orthorhombic Mg2NiGa3 in #63, (010) slab, d_slab = 8.5 Å
functional: vdW-DF2
remark: doubtful: it includes the strain energy of another functional's geometry
γ_surf: 0.6 J m-2

hexagonal SrLa2Cu6 in #191, (10-10) slab, d_slab = 6.4 Å
functional: PBEsol
γ_surf: 1.3 J m-2

BaSrZn2Sn2 in P-3m1, (11-20) surface, 4.6 Å film
functional: r²SCAN+SOC
remark: doubtful: it includes the strain energy of another functional's geometry
γ_surf: 0.7 J m-2

Hf2Pt3Pd in P4mm, (110) surface, 4.8 Å film
functional: PBEsol
γ_surf: 1.7 J m-2

orthorhombic Ca3Mg2In2 in #71, (010) slab, d_slab = 10.0 Å
functional: HSE06
remark: doubtful: it includes the strain energy of another functional's geometry
γ_surf: 0.8 J m-2

orthorhombic BaPtAl2 in #63, (001) slab, d_slab = 14.6 Å
functional: rev-vdW-DF2
remark: doubtful: it includes the strain energy of another functional's geometry
γ_surf: 1.1 J m-2

orthorhombic TiAl2 in #59, (010) slab, d_slab = 5.6 Å
functional: SevenNet-0 (machine-learned potential)
γ_surf: 1.2 J m-2

barite (barium sulfate), (001) slab, d_slab = 7.1 Å
functional: LDA
remark: doubtful: it includes the strain energy of another functional's geometry
γ_surf: 0.6 J m-2

rhombohedral BaAu3Si in #160, (11-20) slab, d_slab = 16.9 Å
functional: HSE03
remark: doubtful: it includes the strain energy of another functional's geometry
γ_surf: 0.7 J m-2

hexagonal Ca3NiIn3Ge2 in #189, (10-10) slab, d_slab = 6.3 Å
functional: r2SCAN
γ_surf: 1.0 J m-2

hexagonal Pt3In in #194, (0001) slab, d_slab = 9.2 Å
functional: OFR2
remark: doubtful: it includes the strain energy of another functional's geometry
γ_surf: 1.5 J m-2

rhombohedral Ag4Cu3Al in #160, (11-20) slab, d_slab = 7.0 Å
functional: LDA
remark: doubtful: it includes the strain energy of another functional's geometry
γ_surf: 1.6 J m-2

YRh2Sn in I4/mmm, (100) surface, 11.1 Å film
functional: MACE-MPA-0 (machine-learned potential)
remark: doubtful
γ_surf: 1.0 J m-2

orthorhombic CoIn2 in #70, (010) slab, d_slab = 7.0 Å
functional: HSEsol
remark: doubtful: it includes the strain energy of another functional's geometry
γ_surf: 0.3 J m-2

rhombohedral NiAg2Al5 in #160, (11-20) slab, d_slab = 5.7 Å
functional: EAM (force field)
remark: doubtful: the cells may differ in a second way, such as a distortion that only some of them made, so their differences needn't come from the stated change
γ_surf: 1.2 J m-2

orthorhombic ScMoB2 in #38, (010) slab, d_slab = 4.9 Å
functional: rev-vdW-DF2
remark: doubtful: it includes the strain energy of another functional's geometry
γ_surf: 3.4 J m-2